r2SCAN on HSE06 geometries gives boron substituting for silicon in α-quartz SiO₂ (space group No. 154) (charge 0, spin 1/2, about C1 symmetry, nucleus: Si with 4 O at 1.61 Å, 4.14 Å from the atom with the most spin) (remark: the isotropic part lacks core polarization) a ²⁹Si isotropic hyperfine coupling constant of -1.00 MHz and an anisotropic HF interaction constant b for ²⁹Si (defined by A∥ = a + 2b) of -0.36 MHz.
r2SCAN gives a Zn atom (bonded to 4 O; 2.55 Å from the defect) at interstitial H (charge +1; as a hydroxyl; nearest metals Ga at 2.4 Å, Zn at 2.6 Å, Ga at 2.6 Å, In at 2.7 Å and In at 2.7 Å) in amorphous InGaZnO4 (cooled at 270 K/ps) (remark: not checked against measurements; a learned potential made the glass; without the cell's charged background, about 0.2 eV higher per unit of positive charge; with the core hole its sign may differ) an initial-state Zn 1s core-level binding energy shift relative to the Zn average in the defect-free film of 0.38 eV and an initial-state chemical shift of the Zn 1s XPS binding energy from the same atom's defect-free value of 0.32 eV.
r2SCAN+rVV10 predicts that a single Co adatom on Au(111) has a d(ad–Au), shortest, most stable site of 2.50 Å, an adsorption height at the most stable site, measured from the clean surface's topmost atom of 1.75 Å, a q_Bader at the most stable adsorption site of 0.50 e, an abs(m_s) of the adatom from Hirshfeld partitioning, lowest-energy adsorption site of 2.16 μ_B and an energy of the hcp hollow relative to the fcc hollow of 0.024 eV.
B2GP-PLYP-D3(BJ)//ωB97X-D3(BJ) gives gaseous Hf(OtBu)4 (name: tetrakis(tert-butoxo)hafnium) (remark: not checked against measurements) a first vertical ionization energy of 9.01 eV and an adiabatic IP of 8.59 eV.
HSE06//r2SCAN+rVV10 gives the clean rutile SnO₂(110) surface after O → 2 Cl exchange at 7.0 O sites per nm² (periodic surface cell, 1.29 nm² in area) (remark: a rebuilt layer, which a real surface needn't reach; sensitive to the slab's thickness) a vacuum potential energy step change from the unmodified surface, relative to the deep-slab potential of 0.66 eV.
optB88-vdW//PBE0-D3(BJ) predicts that the gas-phase reaction Al(C2H5)Br2 → AlHBr2 + C2H4 (remark: the same calculation in ωB97M-V missed its lab check on main-group barriers) has a single-step activation enthalpy at 298 K of 133.9 kJ/mol.
RPBE gives OH adsorbed on bare Co(0001) (coverage 1.19 per nm², intact) a minimum O-Co distance between adsorbate O and surface Co of 2.02 Å.
r2SCAN+rVV10 predicts that NiCp2 adsorbed on Ru(0001), with a quarter layer of O in hcp hollows (2×2) (coverage 0.99 × 10¹⁴ cm⁻², molecular state) (remark: not checked against measurements; partly dissociated, with a bond stretched by over 18%) has a binding energy to the surface (negative if bound) of -1.54 eV.
transition-state theory on HSE06-D3(BJ)//r2SCAN+rVV10 predicts that the reaction Ge-H* + SiH3Cl → Ge-Cl* + SiH4 on dimerized Ge(100)-(2×1) surface saturated with one H atom per dimer atom (1.28 nm² supercell, gas pressure 10 Pa) (remark: r2SCAN+rVV10 missed its lab check on sticking probabilities; a lower path may exist) has an Arrhenius activation energy referenced to the adsorbed state at 250 °C of 1.61 eV, a log10(k/s⁻¹) from the adsorbed state at 250 °C of -2.8, a common logarithm of the rate coefficient for the reverse process (per second) at 250 °C of -1.7 and a log10 of the probability of reaction per gas-surface collision at 250 °C of -15.1.
PBE0-D3(BJ) on r2SCAN+rVV10 geometries predicts that the reaction La-O + H2O → La-OH + H-O of one molecule with one La-O bond in La₂Si₂O₇ (amorphous) (attack at La in 8-fold O coordination, breaking a typical 2.64 Å bond to O, which has 1 Si and 3 La nearest neighbors and bond angles of 94°, 98° and 113° with that bond) (remark: barely checked against measurements; a learned potential made the glass; other bonds change too; probably about 0.2 eV too low, to judge by coupled cluster on molecules; the search is unsure in glasses with a metal; the attacked bond doesn't fully break; a higher saddle may lie on the way) has a relative TS energy ΔE_TS (w.r.t. the gas-phase reactant and guest-free glass) of 0.37 eV and an activation energy E_a from the lowest-energy pre-reaction state at the bond of 1.23 eV.
r2SCAN gives a single layer of In₂S₃ adopting an α-In₂Se₃-type lattice (at -1% biaxial strain, in a form that is polar, but stacked as AbBaC, on the polar form's lattice) (remark: not checked against measurements) an energy relative to the polar phase of 5.38 meV per 5-atom cell.
r2SCAN+rVV10 gives a free-standing (010) film of 10 cation layers cut from β (C2/m) Ga2O3 (indexed on a 12.2 × 3.0 × 5.8 Å cell, with 10 H2O taken up on each face per 69 Å² cell) (remark: not checked against measurements) an interlayer separation Δz between cation planes 1 and 2 (plane 1 at the surface, two-face average) of 1.558 Å, an interlayer separation Δz between cation planes 2 and 3 (plane 1 at the surface, two-face average) of 1.505 Å, an interlayer separation Δz between cation planes 3 and 4 (plane 1 at the surface, two-face average) of 1.532 Å, an interlayer separation Δz between cation planes 4 and 5 (plane 1 at the surface, two-face average) of 1.509 Å and an interlayer separation Δz between cation planes 5 and 6 (plane 1 at the surface, two-face average) of 1.529 Å.